First-principles data

* amorphous Si$_{3}$N$_{4}$, surface groups: 4.3 NH$_{2}$/nm² + 4.3 NH/nm², reaction [C5H7O2]* + Mo(CO)6 → [C5H7O2]Mo(CO)5* + CO at a full inhibitor layer of acetylacetone (enol) (bound by Hacac + NH2* → C5H7O2* + NH3; 3.4 per nm²), less one molecule per cell,, simulation cell cross-section 1.16 nm²: HSE06-D3(BJ)//r²SCAN+rVV10 (remark: not checked against measurements; an unconfirmed saddle; its edge-sharing tetrahedra may be unusually reactive; one patch of a glass that a learned potential made; the slab has a lower form) transition-state energy (relative to the separated reactants) 0.74 eV, activation barrier (from the adsorbed state) 1.36 eV
* a-SiO$_{2}$ with an OH site density of 4.1 sites/nm², reaction [C4H12NSi]* + Mo(PhEt)2 → [C4H12NSi]Mo(PhEt)* + PhEt (Mo(PhEt)2 = bis(ethylbenzene)molybdenum) at a full inhibitor layer of bis(dimethylamino)dimethylsilane (bound by SiMe2(NMe2)2 + H* → SiC4H12N* + C2H7N; 2.1 per nm²), less one molecule per cell,, simulation cell cross-section 1.45 nm²: optB88-vdW//r²SCAN+rVV10 (remark: not checked against measurements; a lower path may exist; from a constrained structure, not a true saddle; one patch of a glass that a learned potential made; the reference layer relaxed to a lower form; the slab has a lower form) transition-state energy (relative to the separated reactants) 1.20 eV, activation barrier (from the adsorbed state) 2.46 eV